Relaxed structures from a DFT study of CH2CHCH2 adsorbed on Si-terminated IrSi(011) (axes b < a < c) precovered with 5.1 Cl per nm²

They can include metastable forms and reference structures, such as a clean host or a free molecule. Learned potentials proposed many of the starting structures, and made any amorphous part.

A slab (C3Cl8H5Ir48Si48), relaxed in rev-vdW-DF2 with the first 48 atoms held:
112
Lattice="13.176 0 0 -5.5698 11.9409 0 0 0 22.5" pbc="T T F"
Si 6.923 2.416 6
Si -0.296 2.818 6
Si 2.237 5.401 6
Si 8.194 5.803 6
Si -2.449 8.386 6
Si 3.507 8.788 6
Si 6.04 11.371 6
Si -1.179 11.774 6
Ir 0.398 0.6 6.788
Ir 4.62 2.107 6.788
Ir 8.888 3.585 6.788
Ir -0.066 5.092 6.788
Ir 4.201 6.571 6.788
Ir 8.423 8.078 6.788
Ir -0.485 9.556 6.788
Ir 3.737 11.063 6.788
Ir 6.696 0.194 7.05
Ir 10.963 1.672 7.05
Ir 2.009 3.179 7.05
Ir 6.277 4.657 7.05
Ir -2.677 6.164 7.05
Ir 1.59 7.643 7.05
Ir 5.812 9.15 7.05
Ir -3.096 10.628 7.05
Si 2.703 0.961 7.837
Si 8.66 1.364 7.837
Si 11.193 3.947 7.837
Si 3.973 4.349 7.837
Si 6.506 6.932 7.837
Si -0.713 7.334 7.837
Si 1.82 9.917 7.837
Si 7.777 10.319 7.837
Si 12.434 0.724 8.916
Si 5.215 1.126 8.916
Si 7.747 3.709 8.916
Si 0.528 4.111 8.916
Si 3.061 6.694 8.916
Si 9.018 7.096 8.916
Si -1.625 9.68 8.916
Si 4.331 10.082 8.916
Ir 10.131 0.415 9.704
Ir 1.222 1.894 9.704
Ir 5.444 3.401 9.704
Ir 9.712 4.879 9.704
Ir 0.758 6.386 9.704
Ir 5.025 7.864 9.704
Ir -3.929 9.371 9.704
Ir 0.339 10.849 9.704
Ir 3.339 0.029 9.949
Ir 7.505 1.491 9.934
Ir -1.367 2.959 9.868
Ir 2.831 4.5 9.894
Ir 7.112 5.947 9.891
Ir -1.86 7.466 9.877
Ir 2.423 8.937 9.94
Ir 6.622 10.452 9.881
Si 3.481 2.314 10.739
Si 9.525 2.64 10.681
Si -1.174 5.239 10.696
Si 4.797 5.651 10.727
Si 7.296 8.247 10.702
Si 0.131 8.607 10.729
Si 2.618 11.235 10.723
Si -4.553 11.599 10.691
Si 0.138 2.071 11.914
Si 6.034 2.454 11.876
Si 8.571 5.032 11.908
Si 1.379 5.428 11.877
Si 3.941 8.073 11.881
Si -3.291 8.431 11.908
Si -0.752 10.988 11.897
Si 5.207 11.425 11.904
Ir -2.571 6.188 12.421
Ir 10.969 1.831 12.461
Ir 2.168 3.237 12.537
Ir 6.235 4.78 12.473
Ir 5.964 9.208 12.513
Ir -3.116 10.746 12.473
Ir 1.612 7.74 12.556
Ir 6.754 0.275 12.733
Ir 8.329 2.784 12.657
Ir -0.54 4.273 12.726
Ir 7.955 7.242 12.683
Ir -1.023 8.756 12.725
Ir 3.257 10.262 12.712
Ir 7.472 11.76 12.701
Ir 4.132 1.181 12.771
Ir 3.687 5.841 12.833
Si 9.139 0.582 13.556
Si 1.804 0.987 13.59
Si 4.342 3.643 13.584
Si 10.301 3.954 13.552
Si -0.475 6.532 13.612
Si 5.715 6.967 13.607
Si 8.182 9.536 13.577
Si 0.945 9.916 13.614
C 6.353 1.101 14.726
Cl 2.428 6.77 14.705
C 4.926 1.482 14.806
H 7.011 1.97 14.88
H 4.291 0.697 15.252
C 4.633 2.891 15.291
H 6.623 0.304 15.427
Cl 9.514 0.454 15.597
Cl 10.051 4.104 15.603
Cl 8.475 9.458 15.624
Cl 1.527 1.173 15.65
Cl -0.661 6.62 15.674
Cl 5.775 7 15.681
Cl 0.895 9.826 15.696
H 3.691 2.944 15.858
H 5.45 3.347 15.868

A slab (C3Cl8H5Ir48Si48), relaxed in rev-vdW-DF2 with the first 48 atoms held:
112
Lattice="13.176 0 0 -5.5698 11.9409 0 0 0 22.5" pbc="T T F"
Si 6.923 2.416 6
Si -0.296 2.818 6
Si 2.237 5.401 6
Si 8.194 5.803 6
Si -2.449 8.386 6
Si 3.507 8.788 6
Si 6.04 11.371 6
Si -1.179 11.774 6
Ir 0.398 0.6 6.788
Ir 4.62 2.107 6.788
Ir 8.888 3.585 6.788
Ir -0.066 5.092 6.788
Ir 4.201 6.571 6.788
Ir 8.423 8.078 6.788
Ir -0.485 9.556 6.788
Ir 3.737 11.063 6.788
Ir 6.696 0.194 7.05
Ir 10.963 1.672 7.05
Ir 2.009 3.179 7.05
Ir 6.277 4.657 7.05
Ir -2.677 6.164 7.05
Ir 1.59 7.643 7.05
Ir 5.812 9.15 7.05
Ir -3.096 10.628 7.05
Si 2.703 0.961 7.837
Si 8.66 1.364 7.837
Si 11.193 3.947 7.837
Si 3.973 4.349 7.837
Si 6.506 6.932 7.837
Si -0.713 7.334 7.837
Si 1.82 9.917 7.837
Si 7.777 10.319 7.837
Si 12.434 0.724 8.916
Si 5.215 1.126 8.916
Si 7.747 3.709 8.916
Si 0.528 4.111 8.916
Si 3.061 6.694 8.916
Si 9.018 7.096 8.916
Si -1.625 9.68 8.916
Si 4.331 10.082 8.916
Ir 10.131 0.415 9.704
Ir 1.222 1.894 9.704
Ir 5.444 3.401 9.704
Ir 9.712 4.879 9.704
Ir 0.758 6.386 9.704
Ir 5.025 7.864 9.704
Ir -3.929 9.371 9.704
Ir 0.339 10.849 9.704
Ir 3.337 0.037 9.948
Ir 7.513 1.49 9.938
Ir -1.364 2.967 9.884
Ir 2.833 4.496 9.949
Ir 7.123 5.947 9.882
Ir -1.865 7.459 9.885
Ir 2.428 8.931 9.882
Ir 6.624 10.456 9.876
Si 9.535 2.631 10.701
Si -1.156 5.231 10.722
Si 4.847 5.636 10.711
Si 7.302 8.243 10.7
Si 0.14 8.603 10.701
Si 2.629 11.216 10.719
Si -4.557 11.594 10.688
Si 3.506 2.311 10.762
Si 0.122 2.054 11.881
Si 6.062 2.469 11.876
Si 8.611 5.04 11.917
Si 1.376 5.482 11.887
Si 3.921 8.086 11.924
Si -3.298 8.394 11.91
Si -0.733 11 11.891
Si 5.202 11.439 11.9
Ir -3.11 10.712 12.428
Ir 10.982 1.839 12.509
Ir 6.266 4.794 12.502
Ir -2.527 6.186 12.459
Ir 1.587 7.803 12.5
Ir 5.964 9.213 12.484
Ir 2.116 3.248 12.588
Ir 6.767 0.296 12.733
Ir 8.357 2.799 12.685
Ir 3.648 5.833 12.688
Ir 7.943 7.229 12.69
Ir -1.027 8.78 12.7
Ir 3.26 10.279 12.732
Ir 7.476 11.755 12.707
Ir 4.135 1.181 12.772
Ir -0.526 4.301 12.834
Si 4.369 3.664 13.546
Si 9.146 0.588 13.574
Si 1.856 0.832 13.614
Si 10.319 3.979 13.605
Si -0.35 6.623 13.613
Si 5.642 6.969 13.567
Si 8.176 9.515 13.569
Si 0.961 9.911 13.618
C 6.371 1.144 14.716
Cl 0.908 3.636 14.724
C 4.941 1.515 14.792
H 7.027 2.016 14.868
H 4.32 0.726 15.246
C 4.618 2.921 15.268
H 6.641 0.353 15.424
Cl 9.525 0.485 15.615
Cl 10.01 4.2 15.644
Cl 5.464 7.049 15.635
Cl 8.408 9.346 15.617
Cl 1.776 0.729 15.698
Cl -0.319 6.665 15.68
Cl 0.916 9.868 15.7
H 3.663 2.956 15.815
H 5.414 3.39 15.864

A slab (C3Cl8H5Ir48Si48), relaxed in rev-vdW-DF2 with the first 48 atoms held:
112
Lattice="13.176 0 0 -5.5698 11.9409 0 0 0 22.5" pbc="T T F"
Si 6.923 2.416 6
Si -0.296 2.818 6
Si 2.237 5.401 6
Si 8.194 5.803 6
Si -2.449 8.386 6
Si 3.507 8.788 6
Si 6.04 11.371 6
Si -1.179 11.774 6
Ir 0.398 0.6 6.788
Ir 4.62 2.107 6.788
Ir 8.888 3.585 6.788
Ir -0.066 5.092 6.788
Ir 4.201 6.571 6.788
Ir 8.423 8.078 6.788
Ir -0.485 9.556 6.788
Ir 3.737 11.063 6.788
Ir 6.696 0.194 7.05
Ir 10.963 1.672 7.05
Ir 2.009 3.179 7.05
Ir 6.277 4.657 7.05
Ir -2.677 6.164 7.05
Ir 1.59 7.643 7.05
Ir 5.812 9.15 7.05
Ir -3.096 10.628 7.05
Si 2.703 0.961 7.837
Si 8.66 1.364 7.837
Si 11.193 3.947 7.837
Si 3.973 4.349 7.837
Si 6.506 6.932 7.837
Si -0.713 7.334 7.837
Si 1.82 9.917 7.837
Si 7.777 10.319 7.837
Si 12.434 0.724 8.916
Si 5.215 1.126 8.916
Si 7.747 3.709 8.916
Si 0.528 4.111 8.916
Si 3.061 6.694 8.916
Si 9.018 7.096 8.916
Si -1.625 9.68 8.916
Si 4.331 10.082 8.916
Ir 10.131 0.415 9.704
Ir 1.222 1.894 9.704
Ir 5.444 3.401 9.704
Ir 9.712 4.879 9.704
Ir 0.758 6.386 9.704
Ir 5.025 7.864 9.704
Ir -3.929 9.371 9.704
Ir 0.339 10.849 9.704
Ir 7.506 1.502 9.867
Ir -1.371 2.959 9.878
Ir 2.842 4.505 9.909
Ir 7.109 5.944 9.887
Ir -1.86 7.473 9.877
Ir 6.628 10.461 9.89
Ir -2.253 11.922 9.881
Ir 2.424 8.925 9.952
Si 3.486 2.281 10.72
Si 9.509 2.639 10.703
Si -1.165 5.25 10.698
Si 7.299 8.247 10.696
Si 0.139 8.61 10.729
Si 2.621 11.236 10.696
Si -4.551 11.606 10.704
Si 4.774 5.658 10.799
Si 0.156 2.114 11.915
Si 6.093 2.509 11.88
Si 8.628 5.072 11.905
Si 1.447 5.528 11.918
Si 3.926 8.006 11.947
Si -3.247 8.493 11.91
Si -0.751 11.078 11.893
Si 5.214 11.435 11.931
Ir 6.864 0.303 12.47
Ir 10.981 1.845 12.479
Ir 2.167 3.269 12.533
Ir 6.292 4.851 12.479
Ir -2.515 6.246 12.452
Ir 5.957 9.187 12.516
Ir -3.079 10.829 12.488
Ir 4.167 1.335 12.724
Ir 8.363 2.836 12.71
Ir -0.506 4.322 12.723
Ir 8.015 7.293 12.674
Ir -0.987 8.83 12.727
Ir 3.277 10.268 12.696
Ir 7.481 11.799 12.715
Ir 1.659 7.782 12.802
Ir 3.692 5.764 13.093
Si 9.077 0.616 13.564
Si 1.858 1.021 13.582
Si 4.534 3.547 13.642
Si 10.358 3.991 13.563
Si -0.385 6.6 13.618
Si 5.797 6.972 13.643
Si 8.192 9.584 13.562
Si 0.93 10.08 13.567
H 1.443 5.088 14.73
C 2.33 7.771 14.863
C 2.488 5.229 15.008
H 3.008 8.624 15.016
C 3.049 6.509 15.125
H 1.455 7.893 15.513
Cl 9.331 0.517 15.617
Cl 1.697 1.286 15.635
Cl 5.134 3.179 15.612
Cl 10.112 4.143 15.611
H 2.912 4.42 15.603
Cl 8.567 9.568 15.598
Cl 0.59 10.475 15.582
Cl -0.688 6.68 15.687
Cl 6.272 6.967 15.684
H 3.94 6.585 15.754

A slab (C3Cl8H5Ir48Si48), relaxed in rev-vdW-DF2 with the first 48 atoms held:
112
Lattice="13.176 0 0 -5.5698 11.9409 0 0 0 22.5" pbc="T T F"
Si 6.923 2.416 6
Si -0.296 2.818 6
Si 2.237 5.401 6
Si 8.194 5.803 6
Si -2.449 8.386 6
Si 3.507 8.788 6
Si 6.04 11.371 6
Si -1.179 11.774 6
Ir 0.398 0.6 6.788
Ir 4.62 2.107 6.788
Ir 8.888 3.585 6.788
Ir -0.066 5.092 6.788
Ir 4.201 6.571 6.788
Ir 8.423 8.078 6.788
Ir -0.485 9.556 6.788
Ir 3.737 11.063 6.788
Ir 6.696 0.194 7.05
Ir 10.963 1.672 7.05
Ir 2.009 3.179 7.05
Ir 6.277 4.657 7.05
Ir -2.677 6.164 7.05
Ir 1.59 7.643 7.05
Ir 5.812 9.15 7.05
Ir -3.096 10.628 7.05
Si 2.703 0.961 7.837
Si 8.66 1.364 7.837
Si 11.193 3.947 7.837
Si 3.973 4.349 7.837
Si 6.506 6.932 7.837
Si -0.713 7.334 7.837
Si 1.82 9.917 7.837
Si 7.777 10.319 7.837
Si 12.434 0.724 8.916
Si 5.215 1.126 8.916
Si 7.747 3.709 8.916
Si 0.528 4.111 8.916
Si 3.061 6.694 8.916
Si 9.018 7.096 8.916
Si -1.625 9.68 8.916
Si 4.331 10.082 8.916
Ir 10.131 0.415 9.704
Ir 1.222 1.894 9.704
Ir 5.444 3.401 9.704
Ir 9.712 4.879 9.704
Ir 0.758 6.386 9.704
Ir 5.025 7.864 9.704
Ir -3.929 9.371 9.704
Ir 0.339 10.849 9.704
Ir 7.511 1.511 9.885
Ir -1.365 2.982 9.89
Ir 2.828 4.491 9.894
Ir 7.107 5.947 9.887
Ir -1.853 7.466 9.891
Ir 6.625 10.46 9.885
Ir -2.254 11.924 9.879
Ir 2.432 8.943 9.95
Si 3.489 2.28 10.731
Si 9.518 2.642 10.717
Si 4.787 5.643 10.739
Si 7.298 8.249 10.706
Si 0.139 8.617 10.717
Si 2.616 11.249 10.709
Si -4.557 11.611 10.698
Si -1.14 5.224 10.78
Si 0.149 2.142 11.926
Si 6.082 2.503 11.918
Si 8.581 5.062 11.889
Si 1.361 5.427 11.884
Si 3.952 8.065 11.894
Si -3.285 8.467 11.899
Si -0.747 11.081 11.906
Si 5.221 11.474 11.917
Ir 6.865 0.286 12.508
Ir 10.981 1.866 12.501
Ir 6.257 4.834 12.486
Ir -2.559 6.216 12.457
Ir 5.975 9.239 12.512
Ir -3.09 10.809 12.466
Ir 2.197 3.256 12.56
Ir 1.602 7.761 12.574
Ir 4.179 1.317 12.734
Ir 8.353 2.831 12.73
Ir 7.974 7.276 12.698
Ir -1.019 8.834 12.692
Ir 3.294 10.269 12.698
Ir 7.49 11.817 12.718
Ir 3.694 5.841 12.857
Ir -0.511 4.319 12.963
Si 9.08 0.618 13.569
Si 1.879 0.991 13.588
Si 4.415 3.604 13.636
Si 10.249 4.06 13.633
Si -0.482 6.664 13.62
Si 5.717 7.003 13.618
Si 8.191 9.58 13.563
Si 0.968 10.008 13.561
Cl 2.371 6.759 14.729
H 11.942 2.223 15.144
H 0.907 3.36 15.242
C -1.229 3.312 15.273
C -0.001 3.961 15.252
C 10.617 3.952 15.504
Cl 9.384 0.523 15.631
Cl -0.841 7.173 15.633
Cl 8.505 9.478 15.607
Cl 0.859 10.236 15.615
Cl 1.853 1.006 15.673
Cl 4.738 3.444 15.68
H 0.096 4.95 15.694
Cl 5.738 7.137 15.683
H 9.916 3.298 16.036
H 10.679 4.947 15.96

A slab (C3Cl8H5Ir48Si48), relaxed in rev-vdW-DF2 with the first 48 atoms held:
112
Lattice="13.176 0 0 -5.5698 11.9409 0 0 0 22.5" pbc="T T F"
Si 6.923 2.416 6
Si -0.296 2.818 6
Si 2.237 5.401 6
Si 8.194 5.803 6
Si -2.449 8.386 6
Si 3.507 8.788 6
Si 6.04 11.371 6
Si -1.179 11.774 6
Ir 0.398 0.6 6.788
Ir 4.62 2.107 6.788
Ir 8.888 3.585 6.788
Ir -0.066 5.092 6.788
Ir 4.201 6.571 6.788
Ir 8.423 8.078 6.788
Ir -0.485 9.556 6.788
Ir 3.737 11.063 6.788
Ir 6.696 0.194 7.05
Ir 10.963 1.672 7.05
Ir 2.009 3.179 7.05
Ir 6.277 4.657 7.05
Ir -2.677 6.164 7.05
Ir 1.59 7.643 7.05
Ir 5.812 9.15 7.05
Ir -3.096 10.628 7.05
Si 2.703 0.961 7.837
Si 8.66 1.364 7.837
Si 11.193 3.947 7.837
Si 3.973 4.349 7.837
Si 6.506 6.932 7.837
Si -0.713 7.334 7.837
Si 1.82 9.917 7.837
Si 7.777 10.319 7.837
Si 12.434 0.724 8.916
Si 5.215 1.126 8.916
Si 7.747 3.709 8.916
Si 0.528 4.111 8.916
Si 3.061 6.694 8.916
Si 9.018 7.096 8.916
Si -1.625 9.68 8.916
Si 4.331 10.082 8.916
Ir 10.131 0.415 9.704
Ir 1.222 1.894 9.704
Ir 5.444 3.401 9.704
Ir 9.712 4.879 9.704
Ir 0.758 6.386 9.704
Ir 5.025 7.864 9.704
Ir -3.929 9.371 9.704
Ir 0.339 10.849 9.704
Ir 7.516 1.516 9.887
Ir -1.372 2.983 9.929
Ir 2.822 4.492 9.879
Ir 7.117 5.952 9.885
Ir 2.432 8.933 9.89
Ir 6.637 10.452 9.885
Ir -1.849 7.497 9.989
Ir -2.261 11.926 9.959
Si 3.494 2.296 10.717
Si 9.522 2.637 10.719
Si -1.196 5.285 10.731
Si 4.829 5.62 10.724
Si 7.331 8.208 10.744
Si 0.148 8.634 10.743
Si 2.614 11.243 10.693
Si -4.551 11.601 10.737
Si 0.137 2.126 11.899
Si 6.078 2.522 11.921
Si 8.607 5.094 11.857
Si 1.401 5.489 11.913
Si 3.913 8.041 11.907
Si -3.309 8.482 11.86
Si -0.749 11.062 11.889
Si 5.195 11.455 11.903
Ir 5.939 9.217 12.441
Ir 6.837 0.278 12.488
Ir 2.165 3.281 12.514
Ir 6.294 4.859 12.53
Ir 1.582 7.814 12.505
Ir 11.002 1.804 12.58
Ir -2.592 6.268 12.628
Ir -3.068 10.765 12.63
Ir 4.161 1.324 12.714
Ir 8.352 2.847 12.697
Ir -0.542 4.319 12.701
Ir 3.669 5.817 12.732
Ir 3.279 10.252 12.677
Ir 7.481 11.808 12.724
Ir -0.996 8.819 12.833
Ir 7.96 7.357 12.896
Si 9.023 0.61 13.565
Si 1.841 1.066 13.576
Si 4.385 3.604 13.592
Si 10.312 3.961 13.583
Si -0.263 6.58 13.613
Si 5.625 7.007 13.615
Si 1.031 9.994 13.598
Si 8.027 9.639 13.658
Cl -2.236 9.77 14.737
Cl 9.346 6.464 14.783
C 10.934 1.812 14.853
H 11.949 1.468 15.092
C 9.855 0.812 15.255
C 10.694 3.257 15.299
H 4.719 11.781 15.542
Cl 1.648 1.287 15.636
Cl 4.662 3.514 15.644
H -1.572 3.722 15.71
Cl -0.013 6.41 15.671
Cl 5.307 7.217 15.653
Cl 7.79 9.86 15.712
Cl 1.126 10.156 15.668
H 9.873 3.36 16.025
H 9.196 1.161 16.064

A slab (Cl8Ir48Si48), relaxed in rev-vdW-DF2 with the first 48 atoms held:
104
Lattice="13.176 0 0 -5.5698 11.9409 0 0 0 22.5" pbc="T T F"
Si 6.923 2.416 6
Si -0.296 2.818 6
Si 2.237 5.401 6
Si 8.194 5.803 6
Si -2.449 8.386 6
Si 3.507 8.788 6
Si 6.04 11.371 6
Si -1.179 11.774 6
Ir 0.398 0.6 6.788
Ir 4.62 2.107 6.788
Ir 8.888 3.585 6.788
Ir -0.066 5.092 6.788
Ir 4.201 6.571 6.788
Ir 8.423 8.078 6.788
Ir -0.485 9.556 6.788
Ir 3.737 11.063 6.788
Ir 6.696 0.194 7.05
Ir 10.963 1.672 7.05
Ir 2.009 3.179 7.05
Ir 6.277 4.657 7.05
Ir -2.677 6.164 7.05
Ir 1.59 7.643 7.05
Ir 5.812 9.15 7.05
Ir -3.096 10.628 7.05
Si 2.703 0.961 7.837
Si 8.66 1.364 7.837
Si 11.193 3.947 7.837
Si 3.973 4.349 7.837
Si 6.506 6.932 7.837
Si -0.713 7.334 7.837
Si 1.82 9.917 7.837
Si 7.777 10.319 7.837
Si 12.434 0.724 8.916
Si 5.215 1.126 8.916
Si 7.747 3.709 8.916
Si 0.528 4.111 8.916
Si 3.061 6.694 8.916
Si 9.018 7.096 8.916
Si -1.625 9.68 8.916
Si 4.331 10.082 8.916
Ir 10.131 0.415 9.704
Ir 1.222 1.894 9.704
Ir 5.444 3.401 9.704
Ir 9.712 4.879 9.704
Ir 0.758 6.386 9.704
Ir 5.025 7.864 9.704
Ir -3.929 9.371 9.704
Ir 0.339 10.849 9.704
Ir 7.51 1.503 9.883
Ir -1.37 2.964 9.883
Ir 2.823 4.489 9.883
Ir 7.119 5.949 9.883
Ir -1.863 7.474 9.883
Ir 2.433 8.934 9.883
Ir 6.627 10.46 9.883
Ir -2.254 11.919 9.883
Si 3.503 2.272 10.715
Si 9.51 2.642 10.716
Si -1.184 5.258 10.716
Si 4.823 5.627 10.716
Si 7.305 8.242 10.715
Si 0.137 8.613 10.715
Si 2.619 11.227 10.715
Si -4.55 11.598 10.715
Si 0.141 2.107 11.927
Si 6.095 2.511 11.927
Si 8.631 5.092 11.928
Si 1.407 5.496 11.928
Si 3.944 8.077 11.928
Si -3.279 8.482 11.927
Si -0.742 11.063 11.927
Si 5.211 11.467 11.927
Ir 6.86 0.285 12.504
Ir 10.976 1.86 12.506
Ir 2.174 3.27 12.504
Ir 6.29 4.845 12.504
Ir -2.513 6.256 12.504
Ir 1.603 7.83 12.504
Ir 5.977 9.241 12.504
Ir -3.083 10.815 12.504
Ir 4.171 1.325 12.727
Ir 8.368 2.848 12.727
Ir -0.515 4.31 12.727
Ir 3.681 5.833 12.726
Ir 7.974 7.295 12.727
Ir -1.005 8.818 12.727
Ir 3.288 10.28 12.728
Ir 7.485 11.803 12.727
Si 9.074 0.63 13.591
Si 1.863 1.027 13.59
Si 4.388 3.616 13.59
Si 10.352 4.013 13.591
Si -0.299 6.6 13.59
Si 5.666 6.997 13.59
Si 8.191 9.585 13.59
Si 0.979 9.983 13.59
Cl 9.332 0.556 15.64
Cl 1.687 1.23 15.639
Cl 4.648 3.542 15.639
Cl 10.174 4.218 15.64
Cl -0.04 6.527 15.639
Cl 5.483 7.204 15.639
Cl 8.45 9.511 15.639
Cl 0.8 10.187 15.639
